First-principles data

1. 4H-silicon carbide [P6_3mc], F–Al defect pair (FC–AlSi), 4H phase, charge state +2, on the C site coordinated by 4 Si at 1.89 Å and the Si site coordinated by 4 C at 1.89 to 1.90 Å: DFT (r2SCAN) Bader charge of one Si atom 3.0 Å from the defect center 2.67 e, Bader charge of one C atom 3.1 Å from the defect center -2.73 e, Bader charge of one C atom 3.2 Å from the defect center -2.73 e, average Bader charge of 2 C atoms 3.3 Å from the defect center -2.72 e, Bader charge of one C atom 3.4 Å from the defect center -2.74 e, average Bader charge of 2 Si atoms 3.6 Å from the defect center 2.75 e